Q: What does DFT-PBE give for a tin substitutional on indium (Sn_In) (site 1 of 2) in ScIn₂Al₃N₆ (P3m1) (1 in 6) (remark: doubtful: it includes the strain energy of another functional's geometry)?
A: The substitution energy is 0.75 eV.

Q: What does MACE-MPA-0 (machine-learned potential) give for a sulfur substitutional on chlorine (S_Cl) (next to 2 Ti) in a sheet of ZnTiO₂Cl₂ (1 in 8)?
A: The substitution energy is 1.88 eV.

Q: What does MACE-MPA-0 (machine-learned potential) give for V substituting for Mo (next to 6 S) in Mo2S3Se (R3m) (1 in 8) (remark: doubtful: it includes the strain energy of another functional's geometry)?
A: The substitution energy is 0.37 eV.

Q: What does DFT (LDA) give for a lanthanum substitutional on barium (La_Ba) in fluorite-type BaF₂ (1 in 8) (remark: doubtful: it includes the strain energy of another functional's geometry)?
A: The substitution energy is 1.31 eV.

Task: estimate the DFT-PBEsol result for In substituting for V in MnV (Pm-3m) (1 in 16).
Answer: substitution energy 2.12 eV

Task: estimate the DFT-r2SCAN result for a platinum substitutional on gold (Pt_Au) in Mg₅Au (R32) (1 in 4) (remark: doubtful: it includes the strain energy of another functional's geometry).
Answer: substitution energy -0.67 eV

Task: estimate the MACE-MPA-0 (machine-learned potential) result for a sulfur substitutional on antimony (S_Sb) in CaZn₂Sb₂ (P3̄m1) (1 in 12).
Answer: substitution energy -1.11 eV

Task: estimate the DFT-PBE result for a carbon substitutional on nitrogen (C_N) (site 4 of 4) in Hf₂TiN₃ (P2/m) (1 in 12).
Answer: substitution energy 1.22 eV

Task: estimate the DFT (LDA) result for Cl substituting for S in pyrite-type NiS2 (Pa-3) (1 in 16) (remark: doubtful: it includes the strain energy of another functional's geometry).
Answer: substitution energy 0.35 eV

Task: estimate the PET-OMat-S+D3(BJ) (machine-learned potential) result for a lead substitutional on gallium (Pb_Ga) (site 2 of 2) in ordered In₀.₅Ga₀.₅Se (P3m1) (1 in 8).
Answer: substitution energy 1.14 eV

Task: estimate the DFT-PBE result for a lead substitutional on bismuth (Pb_Bi) in wittichenite Cu₃BiS₃ (1 in 4).
Answer: substitution energy -0.28 eV

Task: estimate the DFT-r2SCAN result for a scandium substitutional on indium (Sc_In) in InGa₃Al₂N₆ (P4̄m2) (1 in 4).
Answer: substitution energy -3.59 eV

Task: estimate the PET-OMat-S (machine-learned potential) result for a copper substitutional on aluminum (Cu_Al) in Al₃Ir (P6₃/mmc) (1 in 36).
Answer: substitution energy -0.35 eV

Q: What does DFT-PBEsol give for a lead substitutional on lithium (Pb_Li) in LiNbO3-type LiTaO₃ (1 in 8)?
A: The substitution energy is 4.60 eV.

Q: What does SevenNet-0 (machine-learned potential) give for an indium substitutional on germanium (In_Ge) in LiGeTaO₅ (C2/c) (1 in 4)?
A: The substitution energy is 2.31 eV.

Q: What does PET-OMat-S (machine-learned potential) give for a bismuth substitutional on tellurium (Bi_Te) (next to 1 Cd and 3 Mg) in ordered Mg₀.₂Cd₀.₆Zn₀.₂Te (Cm) (1 in 15)?
A: The substitution energy is 2.25 eV.